According to PBEsol + non-self-consistent spin-orbit coupling on rescaled r²SCAN geometries, a free-standing 1.14 nm thick (001) film of TaP in I41md (8 atomic layers, unlike faces with the top one Ta-terminated, with 9 N atoms/nm² adsorbed in an ordered layer on the top face, 300 K, current along the more conductive in-plane <100> axis) (remark: not checked against measurements; for the clean film: functionals differ widely on its moments) has a ballistic conductance normalised by that of the bare film for the same transport direction of 0.632. According to PBEsol + non-self-consistent spin-orbit coupling on rescaled r²SCAN geometries, a free-standing 1.3 nm thick (0001) film of TaN in P-6m2 (9 atomic layers, both faces Ta-terminated, with 6.7 N atoms/nm² adsorbed in an ordered layer on the top face, 300 K, current along [1-100]) (remark: not checked against measurements; a slightly lower magnetic state may exist; for the clean film: functionals differ widely on its moments) has a ballistic conductance normalised by that of the bare film for the same transport direction of 0.859. At the RPBE on rescaled r²SCAN geometries level, a free-standing (110) slab, 0.63 nm thick, of ruthenium aluminide in Pm$\bar{3}$m (3 atomic layers, with 7.9 F atoms/nm² adsorbed in an ordered layer on the top face, 300 K, current along [001]) (remark: not checked against measurements) shows a ballistic conductance normalised by that of the bare film for the same transport direction of 0.856.